DFT results

* the gas-phase reaction Sn(iPr)Cl3 → SnHCl3 + propene: ωB97M(2)//PBE0-D3(BJ) (remark: not checked against measurements) ΔrH(298 K) 126.2 kJ mol⁻¹
* the gas-phase abstraction HfF4 + SiH3 → HfF3 + SiH3F: r2SCAN-D4//ωB97X-D3(BJ) (remark: the same calculation in ωB97M-V missed its lab check on transition metals' reaction enthalpies; strong spin-orbit coupling is left out) reaction enthalpy ΔH_r (298 K) 44.8 kJ mol⁻¹
* gas-phase reaction Cu(hfac)(vtms) → Cu(vtms) + hfac, hfac: hexafluoroacetylacetonate, vtms: vinyltrimethylsilane, SiC5H12: rev-vdW-DF2//PBE0-D3(BJ) (remark: not checked against measurements) heat of reaction, ΔH, at 298 K 487.9 kJ mol⁻¹
* the gas-phase reaction SiH3OCH(CH2N(CH3)2)(CH3) → CH3N(CH3)CH2C(CH3)O + SiH4: ωB97M-V//PBE0-D3(BJ) in PySCF (remark: not checked against measurements) heat of reaction, ΔH, at 298 K 148.0 kJ mol⁻¹
* gas-phase reaction Sb(OEt)3 → Sb(OH)(OEt)2 + C2H4: PBE0-D3(BJ) (remark: not checked against measurements) ΔrH(298 K) 65.6 kJ mol⁻¹, entropy of reaction at 298 K and 1 bar 162 J/(mol K)
* protonolysis reaction WF₆(g) + HCl(g) → WClF₅(g) + HF(g): CCSD(T)//ωB97X-D3(BJ) (remark: the same calculation in ωB97M-V missed its lab check on transition metals' reaction enthalpies) reaction enthalpy ΔH_r (298 K) 37.4 kJ mol⁻¹
* the gas-phase reaction Y(OEt)3 + NH3 → Y(NH2)(OEt)2 + EtOH: CCSD(T)//PBE0-D3(BJ) (remark: not checked against measurements) ΔrH(298 K) 80.6 kJ mol⁻¹
* gas-phase reaction Si(vinyl)4 → SiH(vinyl)3 + C2H2: ωB97M(2)//PBE0-D3(BJ) (remark: not checked against measurements) ΔrH(298 K) 177.7 kJ mol⁻¹
* gas-phase oxidative addition of H₂ to Ir(acac)(CO)₂ to give IrH₂(acac)(CO)₂, acac: acetylacetonate: PW6B95-D3(BJ)//ωB97X-D3(BJ) (remark: the same calculation in ωB97M-V missed its lab check on transition metals' reaction enthalpies) reaction enthalpy ΔH_r (298 K) 13.1 kJ mol⁻¹
* the gas-phase reaction Al(N(CH3)2)2(MeCp) → AlH(N(CH3)2)2 + cyclo[C(CH2)CHCHCHCH]: r2SCAN+rVV10//PBE0-D3(BJ) (remark: not checked against measurements) heat of reaction, ΔH, at 298 K 179.7 kJ mol⁻¹
* gas-phase oxidative addition Rh(C2H4)Cp + CH4 → RhH(C2H4)(CH3)Cp: PBE0-D3(BJ)//ωB97X-D3(BJ) (remark: the same calculation in ωB97M-V missed its lab check on transition metals' reaction enthalpies) reaction enthalpy ΔH_r (298 K) -30.8 kJ mol⁻¹
* gas-phase reaction CH3C(CH2)NCCH2 → CH3CCH2 + CH2CN: PBE0-D3(BJ) (remark: not checked against measurements) heat of reaction, ΔH, at 298 K 279.3 kJ mol⁻¹, entropy of reaction at 298 K and 1 bar 186 J/(mol K)
* gas-phase reaction CH3C(CH3)C(CH3)CH3 → CH3C(CH3)CCH3 + CH3: r2SCAN-D4//PBE0-D3(BJ) (remark: not checked against measurements) heat of reaction, ΔH, at 298 K 365.5 kJ mol⁻¹
* the gas-phase reaction SiMe2(NMe2)2 + NH3 → SiMe(NH2)(NMe2)2 + CH4: ωB97M(2)//PBE0-D3(BJ) ΔrH(298 K) -67.4 kJ mol⁻¹
* the gas-phase reaction P(NHMe)3 → PH(NHMe)2 + HN=CH2: r2SCAN-D4//PBE0-D3(BJ) (remark: not checked against measurements) ΔrH(298 K) 134.0 kJ mol⁻¹
* the gas-phase silylation Mo(N(CH3)2)4 + SiH4 → Mo(N(CH3)2)3(SiH3) + HN(CH3)2: PW6B95-D3(BJ)//ωB97X-D3(BJ) (remark: not checked against measurements; a ground state's spin is unsure) reaction enthalpy ΔH_r (298 K) 55.6 kJ mol⁻¹
* gas-phase reaction CH2CHCCH → CH2CCCH + H: PBE0-D3(BJ) heat of reaction, ΔH, at 298 K 393.0 kJ mol⁻¹, entropy of reaction at 298 K and 1 bar 124 J/(mol K)
* gas-phase protolysis CoCp2 + HI → CoCpI + CpH: PBE0-D3(BJ)//ωB97X-D3(BJ) (remark: the same calculation in ωB97M-V missed its lab check on transition metals' reaction enthalpies) reaction enthalpy ΔH_r (298 K) -28.4 kJ mol⁻¹
* gas-phase oxidative addition Rh(MeCp) + H2 → RhH2(MeCp): PW6B95-D3(BJ)//ωB97X-D3(BJ) (remark: the same calculation in ωB97M-V missed its lab check on transition metals' reaction enthalpies) reaction enthalpy ΔH_r (298 K) -110.5 kJ mol⁻¹
* gas-phase reaction BCl2(NHiPr) → BHCl2 + HN=CMe2: ωB97M(2)//PBE0-D3(BJ) (remark: not checked against measurements) ΔrH(298 K) 215.3 kJ mol⁻¹
* the gas-phase reaction Sn(tBu)(NMe2)3 + HF → SnF(NMe2)3 + isobutane: r2SCAN-D4//PBE0-D3(BJ) (remark: not checked against measurements) ΔrH(298 K) -102.5 kJ mol⁻¹
* the gas-phase reaction Hf(CH3O)3Cp + Si(OH)(CH3)(OSiH3)2 → Hf(OSi(CH3)(OSiH3)2)(CH3O)3 + CpH, second reactant: a molecular model of a silanol beside a methyl; surface modeled: a low-k organosilicate: ωB97M-V//ωB97X-D3(BJ) (remark: not checked against measurements) reaction enthalpy ΔH_r (298 K) -22.7 kJ mol⁻¹, Gibbs free energy of the products relative to the reactants at 100 °C and 1 bar -10.0 kJ mol⁻¹, Gibbs free energy of the products relative to the reactants at 200 °C and 1 bar -6.7 kJ mol⁻¹, Gibbs free energy of the products relative to the reactants at 300 °C and 1 bar -3.3 kJ mol⁻¹, Gibbs free energy of the products relative to the reactants at 400 °C and 1 bar 0.2 kJ mol⁻¹
* the gas-phase reaction Mo(cyclo[CH2CHCHCHCHCHCH])(CO)2 + Si(OH)2(OSiH3)2 → MoH(cyclo[CH2CHCHCHCHCHCH])(OSi(OH)(OSiH3)2)(CO)2, second reactant: a molecular model of a geminal silanol; surface modeled: silica: ωB97M-V//ωB97X-D3(BJ) (remark: not checked against measurements) reaction enthalpy ΔH_r (298 K) -103.7 kJ mol⁻¹, Gibbs free energy of the products relative to the reactants at 100 °C and 1 bar -23.8 kJ mol⁻¹, Gibbs free energy of the products relative to the reactants at 200 °C and 1 bar -1.6 kJ mol⁻¹, Gibbs free energy of the products relative to the reactants at 300 °C and 1 bar 20.6 kJ mol⁻¹, Gibbs free energy of the products relative to the reactants at 400 °C and 1 bar 42.7 kJ mol⁻¹
* the gas-phase reaction Rh(allyl)(CO)2 + NH3 → Rh(NH2)(CO)2 + propene: CCSD(T)//PBE0-D3(BJ) (remark: not checked against measurements) ΔrH(298 K) 113.1 kJ mol⁻¹